| crystal | space group | case | functional | remark | result |
|---|---|---|---|---|---|
| V2TiMoS8 | Pmm2 | - | r²SCAN+D3(BJ) | - | magnetic moment 0.14 μB/atom |
| Cd4SSe2Te | P4/mmm | - | PBEsol | - | formation energy -0.41 eV/atom |
| HfMoPt4 | Pmmm | - | optB86b-vdW | doubtful: it includes the strain energy of another functional's geometry | formation energy -0.69 eV/atom |
| MgZn4Se3Te2 | Cm | -2% biaxial strain in the (001) plane | PBEsol | - | volume 24.8 Å³/atom |
| Mg2ZnCdTi2O8 | Imm2 | - | PBE0 | - | lowest optical phonon at the zone centre (negative if imaginary) 41.58 cm⁻¹ |
| β-RbSiH3 | - | - | r2SCAN | without LO-TO splitting | highest zone-center phonon 1955 cm-1 |
| NbGa | Cmmm | - | r2SCAN | - | volume 16.5 Å³/atom |
| Ga2SbS4 | I4/m | - | mBEEF | - | volume 25.7 Å³/atom |